First-principles data

When a Ti2CaN3(10-12) slab (P-3m1, #164) is calculated with r2SCAN (remark: on (10−12), C next to Ca, H to Ca and N), the activation barrier E_a for dissociative adsorption of CH4(g) calculated with the r2SCAN functional is 0.646 eV, the kinetic barrier to dissociation of surface-bound CH4 with the r2SCAN meta-GGA is 0.80 eV and the r2SCAN transition-state energy for CH4 dissociation is 0.65 eV.

When the (102) surface of In2GeS (I-42d) is calculated with r2SCAN (remark: on (102), C next to In, H to Ge), the activation barrier E_a for dissociative adsorption of CH4(g) calculated with the r2SCAN functional is 1.802 eV, the kinetic barrier to dissociation of surface-bound CH4 with the r2SCAN meta-GGA is 1.92 eV, the r2SCAN transition-state energy for CH4 dissociation is 1.80 eV and the E_FS(CH4 dissociation, adjacent fragments, r²SCAN) is 0.49 eV.

We ran r2SCAN on the (0001) surface of LiPrP (P63/mmc) (remark: on the Pr side of (0001), next to Pr) and found that its activation barrier E_a for dissociative adsorption of CH4(g) calculated with the r2SCAN functional is 0.57 eV, its kinetic barrier to dissociation of surface-bound CH4 with the r2SCAN meta-GGA is 0.71 eV and its r2SCAN transition-state energy for CH4 dissociation is 0.57 eV.

We ran r2SCAN on a Sn3Zn4Ba2Si(103) slab (P4mm, #99) (remark: on the second side of (103), C next to Ba, H to Ba and Si) and found that its activation barrier E_a for dissociative adsorption of CH4(g) calculated with the r2SCAN functional is 1.433 eV, its kinetic barrier to dissociation of surface-bound CH4 with the r2SCAN meta-GGA is 1.59 eV and its r2SCAN transition-state energy for CH4 dissociation is 1.43 eV.